Calculated properties

sodium chromium oxide (NaCr2O4) [Pnma]
functional: PBE+U
heat of formation: -2.19 eV per atom